DFT results

Formula	Space group	Case	Method	Result	expt.
ScNi2Si3	I4/mmm	+3% uniaxial strain along [100]	N12	mean atomic volume 13.8 Å³/atom	-
ordered Ba0.5Sr0.5PbSe2	P2/m	-	HSE06	calculated E_g (direct) 2.141 eV	-
Ti7Ga2O6	C2/m	-	GGA-PBEsol	density of states within about 0.4 eV of the Fermi energy 0.438 states/eV per atom	-
In2Ge2O7	Fd-3m	biaxially strained by -0.75% in the (111) plane	HSE06	calculated electronic band gap 3.24 eV	unstrained In2Ge2O7 (C2/m): band gap 4.43 eV